Computed values

- a Si dangling bond (backed by two C and one N) with added SH near the interface of nitrided SiO2 on 4H-SiC(11-20), 0.7 Å into the 4H-SiC from interface 2: DFT (r2SCAN) (remark: one site in one model; the site was built around H, so may be tight; a lower structure may be missing; not checked against measurements) binding energy (positive if bound) relative to a free SH radical, charge 0 before and after 2.79 eV, binding energy (positive if bound) relative to a free SH radical (Fermi level at the VBM of 4H-SiC) 1.86 eV, binding energy (positive if bound) relative to a free SH radical (Fermi level at mid-gap of 4H-SiC) 2.79 eV, binding energy (positive if bound) relative to a free SH radical (Fermi level at the CBM of 4H-SiC) 2.56 eV